Calculated properties

Calculations on ZnCdS2 [P4/mmm] with HSE06 hybrid DFT yield a highest Gamma-point phonon wavenumber of the calculated cell of 286.7 cm⁻¹.
Calculations on CrCo3 [Pm-3m, #221] (fixed CrPd3 cell) with PET-OMat-S (machine-learned potential) yield a highest Gamma-point phonon wavenumber of the calculated cell of 96.40 cm⁻¹.
Calculations on Ga2TeS2 [I4_1md, #109] with DFT (PBEsol) yield a highest Gamma-point phonon wavenumber of the calculated cell of 376.5 cm⁻¹.
With r2SCAN meta-GGA, we obtain for LaY3O6 [Cm, #8] a highest Gamma-point phonon wavenumber of the calculated cell of 590.5 cm⁻¹ and a mixing enthalpy with respect to P-3m1 La2O3 and P-3m1 Y2O3 of 18.97 meV/atom.
Calculations on InB4As5 [Imm2, #44] with r2SCAN meta-GGA yield a highest Gamma-point phonon wavenumber of the calculated cell of 665.9 cm⁻¹.
With HSE06+D3, we obtain for HgI2Br [P1] a highest Gamma-point phonon wavenumber of the calculated cell of 238.6 cm⁻¹.
Calculations on Ca2RuH6 [Fm-3m, #225] with r2SCAN+D3(BJ) yield a highest Gamma-point phonon wavenumber of the calculated cell of 1868 cm⁻¹.
Calculations on CaZrSiGeO7 [P1, #1] with r2SCAN meta-GGA yield a highest Gamma-point phonon wavenumber of the calculated cell of 942.9 cm⁻¹.